Computed values

DFT-PBEsol predicts that L12 PtNi3 (+2% biaxial strain in the (110) plane) has a wavenumber of the lowest-lying optical phonon at the Brillouin zone centre (negative if imaginary) of 145.8 1/cm.
hybrid DFT (HSE06) gives In3AlSb3As (Cm) (-0.5% uniaxial strain along [100]) a calculated minimum direct energy gap of 0.502 eV.
DFT-PBEsol gives BaSn2O3 (C2/c) a static dielectric constant κ of 18.4.
DFT-PBEsol gives Ir2Cu2Ni (R-3m) (on the lattice of Ir2Cu2Pd) a wavenumber of the lowest-lying optical phonon at the Brillouin zone centre (negative if imaginary) of 61.87 1/cm.
DFT (r2SCAN) predicts that AgGa3As2Te2 (P-4m2) (remark: doubtful: the gap is so narrow that the bands may be inverted) has a directionally averaged hole effective mass (harmonic mean) of 0.087 mₑ.
DFT-PBEsol predicts that La2TlO4F (C2/m) has a ΔH_f of -2.68 eV per atom.
r2SCAN+D3(BJ) predicts that ZrPt2S5Se (P3m1) (on the lattice of TiPt2S5Se) has a mean nearest-neighbour distance of 2.440 Å and an average of the 6 shortest interatomic distances from the Zr site of 2.584 Å.
DFT (r2SCAN) gives Ga3N2P (P31m) a cell parameter a of 5.900 Å, a unit-cell edge length c of 5.581 Å, a ρ of 5.293 g/cm^3 and a mean nearest-neighbour distance of 2.019 Å.
N12 gives NdSF (Cmme) (remark: doubtful: it includes the strain energy of another functional's geometry) a ΔH_f of -2.94 eV per atom.
PET-OMat-S (machine-learned potential) predicts that SrAl2S4 (strontium thioaluminate) (I422) (-1.6% biaxial strain in the (110) plane) has a V/N of 23.6 Å³/atom.
rev-vdW-DF2 predicts that Ag2SnSe3 (Imm2) (remark: without LO-TO splitting) has a highest optical phonon frequency at Γ of 215 1/cm.
Stillinger-Weber (force field) gives Hg6SSe2Te3 (P3m1) a V/N of 30.2 Å³/atom.
hybrid DFT (HSE06) predicts that Ru2Pt3 (R-3m) (+0.8% biaxial strain in the (0001) plane) has a V/N of 14.5 Å³/atom.
hybrid DFT (HSE06) gives SrLaTi2O6 (I-42m) (remark: doubtful: it includes the strain energy of another functional's geometry) a ΔH_f of -3.32 eV per atom.
rev-vdW-DF2 predicts that La4N2Te3 (C2/c) has an average electron effective mass of 0.91 mₑ.
r2SCAN+SOC gives SiGeSb (P-3m1) a V/N of 30.7 Å³/atom.